Calculated properties

Formula; Space group; System; Functional; Result
Fe3Sb2; P-3m1; -; r2SCAN+rVV10; E_f 0.05 eV per atom
Bi5 Ge2; Imma; -; r2SCAN+rVV10; E_f 0.04 eV per atom
Fe1 O6 Ru1 Sr2; C2/m; -; r²SCAN; "density 5.91 g/cm3; decomposition energy (negative if stable) -39 meV atom⁻¹"
GaB; P-1; -; r²SCAN; mean atomic volume 12.7 Å3/atom
Ni1 O4 Si1; C2/m; -; r2SCAN+U; E_f -1.96 eV per atom
Ge1 K10 Mg1 S20 Sc8; P2/m; -; HSE; "density 2.70 g/cm3; decomposition energy (negative if stable) 56 meV atom⁻¹"
Mo1 O7 V2; P21; -; HSE06+D3; calculated energy band gap 1.78 eV
Be3 Cr1; Pm-3m; -; r²SCAN; mean atomic volume 8.7 Å3/atom
MnPd4Te; I4/mmm; (001) surface; r²SCAN; surface energy 0.15 J/m^2
In1 Nb1 Sc1 Tc1; F-43m; -; r²SCAN; net magnetic moment μ 0.00 μB/atom
F6 Mg2 Sn1; P-31m; -; r²SCAN; E_f -3.29 eV per atom
Ag1 H4 In2 O6; P-1; -; r2SCAN+rVV10; "elastic shear modulus 49 GPa; elastic modulus 129 GPa"